With r²SCAN+rVV10, we obtain for the (11-20) MgTe$_5$Zn$_4$ surface (#156) an E$_{vac}$ − E$_{VBM}$ of 5.58 eV. With r2SCAN, we obtain for the (11-24) B8 magnesium telluride surface an E$_{vac}$ − E$_{VBM}$ of 5.28 eV.